First-principles data

MACE-MPA-0 (machine-learned potential) predicts that InGa₂N₂As [#156] has a lowest optical phonon at the zone centre (negative if imaginary) of 67.46 cm⁻¹.